Simulation summary

- GaLa4Sn3 [Pmm2]: r²SCAN computed band gap with spin-orbit coupling 0.00 eV
- Mg2Te3Zn [Cc]: GW (G₀W₀@r2SCAN) computed least direct gap 3.53 eV, quasiparticle weight at valence top 0.78, quasiparticle weight at conduction bottom 0.81, computed band gap with spin-orbit coupling 3.28 eV, computed least direct gap with spin-orbit coupling 3.28 eV
- C4H12N2O6V2 [P21/c]: r2SCAN+U+rVV10 electrons per atom (filled shells, N 2p) 3.6, band centre from the valence band top (filled shells, N 2p) -6.53 eV, electrons per atom (filled shells, H 1s) 0.6, band centre from the valence band top (filled shells, H 1s) -5.22 eV, electrons per atom (filled shells, V 3d) 3.0, band centre from the valence band top (filled shells, V 3d) -2.67 eV
- NiPtTaTi [P4mm]: r²SCAN states at the Fermi level 0.53 per eV per atom
- SnP [I4mm]: r²SCAN absorption of a small sphere in water (400 to 700 nm) 7.6 μm²/μm³, absorption of a small sphere in water (700 to 1350 nm) 5.9 μm²/μm³
- AlAu2CaGa [P4/nmm]: r²SCAN formation energy -0.66 eV per atom
- GeOSe2Sr [P212121]: r²SCAN electron density of states mass 0.38 m_e, effective density of conduction states at 300 K 5.9e+18 per cm³, distance to the next conduction band 0.32 eV, hole mass 1.4 m_e, hole density of states mass 1.4 m_e, effective density of valence states at 300 K 4.3e+19 per cm³
- Br8Mn2Na3 [C2/m]: r2SCAN+U+rVV10 volume 27.1 Å³ per atom
- C17H11Cl2CuHgN5 [P-1]: r2SCAN+rVV10 computed least direct gap 1.76 eV, computed band gap with spin-orbit coupling 1.75 eV
- AuFe2Ni9 [P4/mmm]: r²SCAN states at Fermi level with spin-orbit coupling 0.63 per eV per atom
- HfRh4SnZn2 [P4/mmm]: r²SCAN elastic constant (C11) 291 GPa, elastic constant (C12) 121 GPa, elastic constant (C13) 179 GPa, elastic constant (C33) 226 GPa, elastic constant (C44) 97.7 GPa, elastic constant (C66) 87.9 GPa
- As2ZnZr6 [P-62m]: r²SCAN elastic constant (C11) 221 GPa, elastic constant (C12) 84.7 GPa, elastic constant (C13) 83.2 GPa, elastic constant (C33) 179 GPa, elastic constant (C44) 82.6 GPa
- YPd6Zn6 [Immm]: r²SCAN absorption of a small sphere in water (400 to 700 nm) 19 μm²/μm³, absorption of a small sphere in water (700 to 1350 nm) 4.1 μm²/μm³
- Ag6LaZn6 [Immm]: r²SCAN mean Bader charge (La) 1.52 e, mean Bader charge (Ag) -0.30 e, mean Bader charge (Zn) 0.04 e
- Ag2In2S5Zn [Cm]: r²SCAN electrons per atom (filled shells, In 5p) 1.5, electrons per atom (filled shells, S 3p) 4.9, band centre from the valence band top (filled shells, S 3p) -3.33 eV
- Mn3O10Se3 [C2/m]: r2SCAN+U states at the Fermi level 0.050 per eV per atom
- Ba2Sb2Y [Ibam]: r2SCAN+rVV10 (remark: metallic, and in good metals electrons carry most of the heat) bulk over shear modulus 2.96, longitudinal sound speed 3.13 km/s, transverse sound speed 1.51 km/s, mean sound speed 1.70 km/s, Debye temperature 147 K, minimum lattice thermal conductivity 0.29 W/(m K)
- VW8 [I4/mmm]: r²SCAN colour CIELAB (L*) 79, colour CIELAB (a*) 2, colour CIELAB (b*) 3, colour CIELAB (C*) 4
- SrNiSnAs [Cmcm]: r²SCAN resistivity times mean free path along worst axis 29.5 ×10⁻¹⁶ Ω m²
- N4NaRb [I41/amd]: r²SCAN wavelength (dip in reflectance) 430 nm, reflectance (dip in reflectance) 0.0 %
- Al2FePd9 [P4/mmm]: r²SCAN mean Bader basin volume (Fe) 10.8 Å³, mean Bader basin volume (Pd) 16.5 Å³, mean Bader basin volume (Al) 7.3 Å³
- Br4CsFeK [P-1]: r2SCAN+U+rVV10 distance to the next valence band of its spin 0.00 eV
- NbNi2P2 [P-3m1]: r²SCAN electrons per atom (filled shells, Nb 4d) 4.4, band centre from the Fermi level (filled shells, Nb 4d) -3.18 eV, electrons per atom (filled shells, Ni 3d) 8.8, band centre from the Fermi level (filled shells, Ni 3d) -2.62 eV, electrons per atom (filled shells, P 3p) 3.8, band centre from the Fermi level (filled shells, P 3p) -5.05 eV
- La2Pt2GeAs [P-6m2]: r²SCAN states at Fermi level with spin-orbit coupling 0.49 per eV per atom